[MS0] orthorhombic Fe2PtPd (#65): density of electronic states g(E) within roughly 0.2 eV on either side of the Fermi level = 0.607 states/eV per atom, mean carrier speed at the Fermi energy = 4.625 10⁵ m/s, spin polarization near EF = -44.50 %, highest spin magnetic moment among all atomic sites = 3.161 μB
[AFQMC] monoclinic MgCdZnO3 (#8): cohesive energy of the solid = 3.980 eV per atom
[PBEsol] tetragonal Ba3Ca (#123) (remark: doubtful): mean carrier speed at the Fermi energy = 2.175 10⁵ m/s, intraband plasma frequency ωp (isotropic average) = 2.364 eV, in-plane Drude plasma frequency = 2.329 eV, direction-averaged resistivity scaling figure of merit (ρ0λ) = 24.97 10⁻¹⁶ Ω m²
[r2SCAN] trigonal PbSi5C6 (#157) (remark: without LO-TO splitting): highest optical phonon frequency at Γ = 894 cm-1
[r2SCAN] Ag3TaSSe3 (R3m), -2.25% biaxial strain in the (0001) plane: volume per atom = 29.0 Å^3/atom
[r2SCAN] Ba2Rh (Fm-3m): minimum optical phonon frequency ω_min at the Γ point (imaginary modes negative) = 74.33 cm-1
[PBEsol] monoclinic Ba2BiSbO6 (#12), +2% [100] uniaxial strain (remark: without LO-TO splitting): highest optical phonon frequency at Γ = 650 cm-1
[optB86b-vdW] orthorhombic Hf2TaN (#65): enthalpy of formation = -0.86 eV per atom